| formula | case | method | remark | result |
|---|---|---|---|---|
| Al(N(CH₃)₂)3* on Al-terminated Al₃Ta(110) | - | optB88-vdW//rev-vdW-DF2 | the same calculation in rev-vdW-DF2 missed its lab check | E_ads (negative if bound) -2.99 eV; formation energy ΔEf with respect to solid aluminum and gaseous CH₄, NH₃ and H₂ 1.64 eV |
| Ru(EtCp)2 adsorbed on AlN(0001), with NH2 on three in four of the top Al atoms and NH3 on the rest | associative (non-dissociative) adsorption at 1.00 nm⁻² | HSE06-D3//r2SCAN+rVV10 | not checked against measurements; the slab has an unscreened polarization field | adsorption energy E_ads (negative = exothermic) -0.78 eV |
| CH₃CH(CH₃)OH* on Al-terminated Al₃Ti(110) | - | rev-vdW-DF2 | this method missed its lab check | E_ads (negative if bound) -0.83 eV; reaction energy to form it from the gases CH₄, H₂O and H₂ 1.30 eV |
| tBuNH2 adsorbed on bare anatase TiO2(101) | associative (non-dissociative) adsorption at 0.86 nm⁻² | r2SCAN+rVV10 | - | adsorption energy E_ads (negative = exothermic) -1.57 eV |
| CO₂ on CO-precovered Rh(111) (6.0 CO/nm²) | lateral cell area: 1.01 nm² | r2SCAN+rVV10//rev-vdW-DF2 | the same calculation in rev-vdW-DF2 missed its lab check on clean surfaces; the slab's lower magnetic state isn't used | E_ads (negative if bound) -0.46 eV; change in adsorbate binding energy from the clean surface (positive = weakened, negative = strengthened) -0.19 eV |
| SiCl₃N(CH₃)₂ adsorbed on the Co/Si-terminated CoSi₂(110) surface | - | optB88-vdW//rev-vdW-DF2 | the same calculation in rev-vdW-DF2 missed its lab check | E_ads (negative if bound) -0.85 eV; formation energy referenced to gas-phase CH₄, NH₃, SiH₄, HCl and H₂ -2.07 eV |
| CH3CH2I adsorbed on Ir(111) | - | r2SCAN+rVV10//rev-vdW-DF2 | the same calculation in rev-vdW-DF2 missed its lab check | E_ads (negative if bound) -1.42 eV; reaction energy to form it from the gases CH₄, HI and H₂ -0.03 eV |
| CH₃F adspecies on the Si termination of C54 TiSi₂(111) | - | optB88-vdW//rev-vdW-DF2 | the same calculation in rev-vdW-DF2 missed its lab check | E_ads (negative if bound) -0.23 eV; reaction energy to form it from the gases CH₄, HF and H₂ 0.84 eV |
| Zr(NEtMe)4 adsorbed on α-cristobalite SiO2(101) with 2.4 OSiMe3 and 2.4 OH per nm² | coverage 0.61 per nm², intact | r2SCAN+rVV10 | not checked against measurements; one of several forms of this termination | adsorption energy E_ads (negative = exothermic) -0.91 eV |
| WF₆ on free-standing graphene | associative (non-dissociative) adsorption at 0.77 nm⁻² | rev-vdW-DF2//r2SCAN+rVV10 | not checked against measurements | adsorption energy E_ads (negative = exothermic) -0.31 eV |
| atomic Cl adsorbed on fluorinated bixbyite In2O3(111), with 10.1 F per nm² | adsorbate surface density 0.56 × 10¹⁸ m⁻² | r2SCAN+rVV10 | not checked against measurements; distant slab atoms move, so it may depend on the cell's size; one of several forms of this termination | adsorption energy E_ads (negative = exothermic) -0.90 eV; adsorption energy E_ads, with ½ E(Cl₂) as the adsorbate reference 0.41 eV |
| EtSH adsorbed on Si(111), with one H on each top Si atom | associative (non-dissociative) adsorption at 0.87 nm⁻² | rev-vdW-DF2//r2SCAN+rVV10 | not checked against measurements | adsorption energy E_ads (negative = exothermic) -0.26 eV |
| SiCl2I2 adsorbed on Si-terminated NbSi2(10-12) | - | rev-vdW-DF2 | this method missed its lab check | E_ads (negative if bound) -0.69 eV; formation energy relative to HCl(g), SiH₄(g), HI(g) and H₂(g) -3.56 eV |
| SiCl4 adsorbed on zinc-blende ZnS(110), with one H2S for each top Zn, a third of them split into SH and H | associative (non-dissociative) adsorption at 0.82 nm⁻² | RPBE-D3//r2SCAN+rVV10 | not checked against measurements | adsorption energy E_ads (negative = exothermic) -0.35 eV |
| tBuNH2 adsorbed on β-Si3N4(0001) with 6.0 NH2 and 6.0 NH per nm² | associative (non-dissociative) adsorption at 0.67 nm⁻² | r2SCAN+rVV10 | not checked against measurements | adsorption energy E_ads (negative = exothermic) -0.51 eV |
| AlEt3 adsorbed on a free monolayer of MoS2, with one top S in 16 missing | associative (non-dissociative) adsorption at 0.72 nm⁻² | rev-vdW-DF2//r2SCAN+rVV10 | not checked against measurements; counts from the monomer, though the vapour can be largely dimers | adsorption energy E_ads (negative = exothermic) -0.79 eV |